cyclo-C(CH₂)CHCHCHCH adsorbed on Ir(111); RPBE//rev-vdW-DF2 (remark: the same calculation in rev-vdW-DF2 missed its lab check); adsorption energy ΔE_ads (exothermic negative) -1.94 eV; formation energy (reference species: CH₄(g), H₂(g)) 6.49 eV